First-principles data

Within r2SCAN+SOC + Boltzmann transport with a constant relaxation time, Zr5AlPb3 (P63/mcm) (r2SCAN structure) (remark: the same calculation in r2SCAN missed its lab check on Hall coefficients for a constant mean free path; the mean Hall coefficient's sign depends on the scattering that is assumed; so anisotropic that a polycrystal's value can lie far from the mean) is found to have a low-field Hall coefficient R_0 for H ∥ a at T = 295 K of -0.909 ×10⁻¹⁰ m³/C, a low-field ordinary Hall coefficient R_H at 295 K for B ∥ c of 6.35 ×10⁻¹⁰ m³/C and an orientation-averaged normal Hall coefficient at 295 K (low field, negative for n-type conduction) of 1.51 ×10⁻¹⁰ m³/C. HfO₂ (Pca2₁) doped with Ce at 6.25% of the cation sublattice (lattice-matched to the polar phase's (001) plane under -3% biaxial strain, own minimum-energy orientation, cation disorder from a single Hf₃₀Ce₂O₆₄ SQS) was studied in PBEsol (remark: not checked against measurements), where its smallest pseudocubic lattice constant equals 4.894 Å, its pseudocubic lattice parameter b_pc, with a_pc ≤ b_pc ≤ c_pc equals 5.090 Å and its longest pseudocubic lattice constant equals 5.307 Å. A surface W atom (bonded to 10 W, and to O of the adsorbate; 0.1 Å above the adsorbate-free surface's top heavy atom; one of 4 alike) beside reacted MeSO3H (split into CH3O2S (on W) and OH (on W)) on bare W(110) (coverage 0.88 per nm²) was studied in r2SCAN+rVV10 (remark: other products may be lower), where its length of the shortest tungsten–tungsten bond equals 2.70 Å, its longest W–W bond equals 3.21 Å and its length of the W-O bond to the adsorbed species equals 2.16 Å. Within ωB97M-V/SMD//B3LYP-D4 with no outer waters and a literature proton hydration energy, the aqueous half-reaction [VO2Cl(H2O)3] + e⁻ ⇌ [VOCl(OH)2(H2O)]⁻ + H2O (remark: this method missed its lab check; the method's mean absolute error on like measurements is 0.49 V) is found to have a standard reduction potential vs. SHE of 1.02 V. Within RPBE//rev-vdW-DF2, the reaction AlH2Br* → AlHBr* + H* on Al-terminated γ-TiAl(110) (remark: a bond is so stretched that an adsorbate may be little more than its pieces) is found to have an activation energy from the adsorbed reactant of 0.14 eV. Within ωB97M-V/SMD//B3LYP-D4 with 12 explicit outer waters, [Hf(C₃H₂O₄)(OH)₄]2− in water (octahedral, singlet, ligand bound by 2 carboxyl O; ligand, in any protonation state: malonate) is found to have a combined IAO charge of all outer-sphere H2O molecules of -0.66 e. Within HSE06, O_i in a-In-Zn-O (In:Zn = 1:1) (at a site where it rests at charge 0 as a peroxide ion, with O bonded to Zn at 2.01 Å, Zn at 2.09 Å, In at 2.22 Å, and O bonded to In at 2.15 Å, In at 2.46 Å) (remark: a learned potential made the glass; not checked against measurements, and a related check on crystals missed; the RPA puts such levels lower in energy; one site in one model) is found to have a (0/-2) CTL below the CBM of 0.79 eV. A Ga atom (in C2H5Ga; bonded to C, and to 3 Rh of the surface) of reacted GaEt3 (split into C2H5Ga (on Rh) and 2 × C2H5 (on Rh)) on bare Rh(111) slab (adsorbate coverage of 1.01 per nm²) was studied in RPBE ΔSCF on r2SCAN+rVV10 geometries (remark: not checked against measurements; other products may be lower), where its core-level Ga 2p3/2 binding-energy shift (relative to Ga bonded to 3 C in gaseous GaEt3, after adding the adsorbate-free surface's work function) equals -1.55 eV. An O atom (bonded to 1 In, 1 Ga and 1 Zn; 2.32 Å from the defect) at interstitial H (charge -1; as a hydroxyl; nearest metals In at 2.5 Å, Zn at 2.5 Å, In at 2.8 Å, Ga at 2.9 Å and In at 3.0 Å) in amorphous InGaZnO₄ with a low mass density of 4.75 g cm⁻³ was studied in r2SCAN (remark: such values missed their lab check; a learned potential made the glass; metals trap two of the electrons, and in HSE06 such forms are almost never as stable as charge +1), where its C_Q(¹⁷O) equals 5.17 MHz and its asymmetry parameter of the nuclear quadrupole interaction equals 0.38. A C atom (bonded to H, 2 C and Mg; one of 4 alike) of intact adsorbed MgCp2 on bare RuAl(110) (coverage 1.00 per nm²) was studied in r2SCAN on r2SCAN+rVV10 geometries (remark: partly dissociated, with a bond stretched by over 18%; at best metastable, as a reacted form is lower), where its ground-state q_Bader(C) equals -0.22 e, its QTAIM charge of C in the presence of the core hole, including the hole's charge equals -1.32 e and its Bader electron gain ΔN of the adsorbate in response to core ionization (overestimates the transferred charge) equals 0.72. breakdown of Ir(CH₂CHCH₂)₂(CH₂CCH₂) already adsorbed on iridium (111) into Ir(CH₂CHCH₂)₂* and CH₂CCH₂* was studied in harmonic transition-state theory on optB88-vdW//rev-vdW-DF2 (remark: the same calculation in rev-vdW-DF2 missed its lab check on barriers; only an estimate, as no saddle converged; further bonds break past the saddle), where its log10 k_f(200 °C) in s⁻¹ equals 12.2, its log10 k_f(300 °C) in s⁻¹ equals 12.3, its log10 k_f(400 °C) in s⁻¹ equals 12.3 and its common logarithm of the rate constant of the back reaction in s⁻¹ per site, at 300 °C and unit coverages equals 9.3. The reaction [C5H8O2]H* + RuO4 → [C5H8O2]ORuO2(OH)* at a full inhibitor layer of pivalic acid (bound by tBuCOOH + OH* → C5H9O2* + H2O; 2.8 per nm²) on a-SiO₂ with an OH site density of 4.1 sites/nm² (at a gas pressure of 10 Pa, in a 1.45 nm² simulation cell) was studied in transition-state theory on r2SCAN+rVV10 (remark: not checked against measurements; one patch of a glass that a learned potential made; the slab has a lower form; with estimated vibrations), where its log10 of net reaction events per site per second at 150 °C, disregarding competing reactions equals -9.5, its log10 of net reaction events per site per second at 250 °C, disregarding competing reactions equals -7.5 and its log10 of net reaction events per site per second at 350 °C, disregarding competing reactions equals -6.2. a lone Re atom on free-standing graphene with a triangular tetravacancy (central C and its three neighbours missing) singly H-terminated at its 6 rim sites was studied in RPBE on r2SCAN+rVV10 geometries (remark: the same calculation in r2SCAN+rVV10 missed its lab check; a second code binds it more weakly), where its transition-state energy for penetration relative to the free atom equals -0.70 eV. Within r2SCAN, Si-site B at the coincidence heterointerface of CoSi₂(111) (Si termination) with TaN(0001) (WC prototype, N termination) (one impurity atom per 0.86 nm², near-coincidence match of 7:12 surface cells, in-plane rotation 10.9°, misfit accommodated by straining TaN -2.2% and -2.2%) (remark: not checked against measurements; an idealized interface, with no sites tried inside the TaN; a lower structure may exist; the clean interface may be only metastable; the conductor would break within itself first; the fracture surfaces are metastable) is found to have an E_seg at the TaN fracture surface vs. a bulk CoSi₂ substitutional site (negative = bound) of -2.32 eV. Within r2SCAN, an O atom (bonded to 3 In and 1 Zn; 2.50 Å from the defect) at an O vacancy (charge +2; the missing O was bonded to 4 In; nearest metals In at 2.1 Å, In at 2.2 Å, In at 2.3 Å, In at 2.3 Å and In at 3.4 Å) in In-Zn-O in the amorphous phase (In:Zn at. ratio 5:1) (remark: such values missed their lab check; a learned potential made the glass; includes a lasting rearrangement of the glass) is found to have a C_Q(¹⁷O) of 2.45 MHz and an asymmetry parameter of the nuclear quadrupole interaction of 0.57. gaseous Ti(OMe)3(SMe) (name: (methanethiolato)trimethoxotitanium) was studied in ωB97M-V//ωB97X-D3(BJ), where its Ti 3d weight in the excess-electron MO of the relaxed anion equals 82 %, its O 2p weight in the excess-electron MO of the relaxed anion equals 5 %, its proportion of the added electron's orbital lying outside the occupied shells of the free atoms at the optimized anion geometry equals 8 % and its rms radius of the anion orbital holding the extra electron after geometry relaxation equals 1.2 Å. CH₃CH₂CH₂CH₂(a) → CH₃CH₂CH₂CH(a) + H(a) on the Si-terminated (112) face of the tetragonal polymorph of WSi₂ was studied in optB88-vdW//rev-vdW-DF2 (remark: not checked against measurements), where its ΔE of reaction with adsorbates at infinite separation equals 0.43 eV. PH adsorbed on the Co(0001) surface was studied in r2SCAN+rVV10//rev-vdW-DF2 (remark: the same calculation in rev-vdW-DF2 missed its lab check), where its energy of formation from PH₃(g) and H₂(g) equals -1.35 eV. a two-atom system of uncharged O and Hf in free space (lowest-energy state found, with respect to the isolated atoms) was studied in scalar-relativistic MP2 (remark: not checked against measurements; lacks spin-orbit coupling, which matters here), where its V(r = 1.4 Å) equals -4.822 eV and its V(r = 1.5 Å) equals -7.591 eV. Within PBE0-D3(BJ)//ωB97X-D3(BJ), the gas-phase electron–MoO₂Br collision process yielding the MoO₂⁺ fragment ion, a neutral Br atom and 2 free electrons (remark: not checked against measurements) is found to have a reaction threshold energy from thermochemistry at 0 K of 12.60 eV. Within r2SCAN+rVV10 with PBEsol's Born charges and ε∞, In/Cl co-substituted rutile TiO₂ (2 Ti-site In and 2 O-site Cl per 8 f.u.) (lowest arrangement found, stress-free, space group Imma, the ideal rutile cell's axes a ≤ b, single domain at 0 K and fixed strain) (remark: this method missed its lab check; undoped rutile TiO2 comes out much too soft) is found to have a lowest principal static dielectric constant of 33.3, an intermediate principal static dielectric constant of 35.2 and a largest eigenvalue of the static dielectric tensor of 238. COH* → CO* + H* on the Al-terminated θ-CuAl₂(001) surface was studied in r2SCAN+rVV10//rev-vdW-DF2 (remark: the same calculation in rev-vdW-DF2 missed its lab check), where its activation energy from the adsorbed reactant equals 1.05 eV. the SiCl₃OSiCl₂⁺ (rearranged) + Cl + 2e⁻ channel in the electron ionization of gas-phase (SiCl₃)₂O (parent molecule: hexachlorodisiloxane) was studied in PBE0-D3(BJ)//ωB97X-D3(BJ) (remark: not checked against measurements), where its reaction threshold energy from thermochemistry at 0 K equals 11.87 eV. Substitutional C on the O site (C_O) in magnesium oxide (neutral charge state, spin moment 2 μ_B, defect density 1×10²⁰ cm⁻³) was studied in PBEsol (partly with r2SCAN force constants) + T-matrix and Boltzmann transport (remark: the same calculation in r2SCAN missed its lab check; leaves out scattering by the defect's spin or reorientation; the change in the bonds probably reaches beyond the atoms calculated), where its κ_L at 200 K equals 65.3 W/(m K), its κ_L at 400 K equals 33.3 W/(m K) and its κ_L at 600 K equals 21.7 W/(m K).